At the DFT (LDA) level, the (111) surface of Ba (space group Fm-3m) (7.1 Å film) shows a near-Fermi-level density of states (DOS, window half-width ≈ 0.2 eV) of 1.905 states/eV per atom.
According to DFT-PBEsol, a (100) slab of Ni2MnGa (space group I4/mmm, No. 139) (slab thickness = 5.6 Å) has a near-Fermi-level density of states (DOS, window half-width ≈ 0.2 eV) of 0.678 states/eV per atom, a spin polarisation near the Fermi level of -30.41 % and a largest local spin magnetic moment μ_spin of 3.660 Bohr magnetons.
According to DFT (LDA), a (110) slab of AgCu2Al3 (space group P2/m, No. 10) (slab thickness = 9.5 Å) has a near-Fermi-level density of states (DOS, window half-width ≈ 0.2 eV) of 0.252 states/eV per atom.
At the vdW-DF-cx level, a (110) slab of Hf5CN4 (space group I4/m, No. 87) (slab thickness = 10.2 Å) shows a near-Fermi-level density of states (DOS, window half-width ≈ 0.2 eV) of 0.319 states/eV per atom.